Crystal, Space group, System, Method, Remark, Result
"O-doped puckered GeS monolayer, O on the S sublattice, free-standing", -, -, HSE06, such values missed their lab check, (0/−1) CTL above the VBM 2.46 eV; (0/−1) CTL below the CBM -0.01 eV; (0/-1) charge transition level relative to the vacuum level -3.13 eV
monoclinic ordered In0.125Al0.875N, "Cm, no. 8", "C atom occupying a N lattice site, ordered alloy, Wyckoff position 2a, coordinated by 4 Al at an average distance of 1.92 Å", r²SCAN with HSE06 band edges, the host's gap may be too narrow; this method missed its lab check, (+1/0) CTL above the VBM 0.58 eV; (+1/0) CTL below the CBM 3.95 eV; (0/−1) CTL above the VBM 1.76 eV; (0/−1) CTL below the CBM 2.77 eV
hydrogen adatom on a free-standing trigonal-prismatic (2H) MoTe2 monolayer, -, -, r²SCAN+rVV10, the same atoms are lower as another defect; such values missed their lab check, (+1/0) CTL above the VBM 0.73 eV; (+1/0) CTL below the CBM 0.44 eV; (+1/0) charge transition level relative to the vacuum level -4.35 eV; (0/−1) CTL above the VBM 1.17 eV; (0/−1) CTL below the CBM 0.00 eV; (0/-1) charge transition level relative to the vacuum level -3.90 eV
monoclinic zirconia, "P2_1/c, no. 14", "Hg atom occupying a Zr lattice site, spin state with total moment 1 μB for defect charge -3 and 0 μB for defect charge -4", HSE06, one charge is never the lowest (negative U); it has rearranged away from the named sites, (−3/−4) CTL above the VBM 3.77 eV; (−3/−4) CTL below the CBM 1.52 eV
interstitial Pt inside the layer in free-standing monolayer 2H-MoS2, -, -, HSE06, the same atoms are lower as another defect; such values missed their lab check, (+1/0) CTL above the VBM 0.93 eV; (+1/0) CTL below the CBM 1.29 eV; (+1/0) charge transition level relative to the vacuum level -5.45 eV; (0/−1) CTL above the VBM 2.02 eV; (0/−1) CTL below the CBM 0.20 eV; (0/-1) charge transition level relative to the vacuum level -4.35 eV
single-atom Au adsorbate on the Se face of unsupported Janus 2H WSSe monolayer, -, -, r²SCAN+rVV10 with spin–orbit coupling, such values missed their lab check, (+1/0) CTL above the VBM -0.24 eV; (+1/0) CTL below the CBM 1.82 eV; (+1/0) charge transition level relative to the vacuum level -5.67 eV; (0/−1) CTL above the VBM 1.19 eV; (0/−1) CTL below the CBM 0.39 eV; (0/-1) charge transition level relative to the vacuum level -4.24 eV
orthorhombic GeAsSe, "Pnna, no. 52", I atom occupying a Se lattice site, r²SCAN+rVV10 with HSE06 band edges, this method missed its lab check, (+1/−1) CTL above the VBM 1.56 eV; (+1/−1) CTL below the CBM 0.71 eV
free-standing 2H-MoSe2 monolayer containing Ti_Mo beside V_Se, -, -, r²SCAN+rVV10, such values missed their lab check, (+1/0) CTL above the VBM -0.12 eV; (+1/0) CTL below the CBM 1.69 eV; (+1/0) charge transition level relative to the vacuum level -5.70 eV; (0/−1) CTL above the VBM 0.65 eV; (0/−1) CTL below the CBM 0.92 eV; (0/-1) charge transition level relative to the vacuum level -4.93 eV